Computed values

| formula | space group | functional | remark | formation energy [eV/atom] |
|---|---|---|---|---|
| In2GaP3 | P3m1 | PET-OMAD-S (machine-learned potential) | - | -0.24 |
| ordered GeSe0.5S0.5 | Pmc21 | LDA | doubtful: it includes the strain energy of another functional's geometry | -0.28 |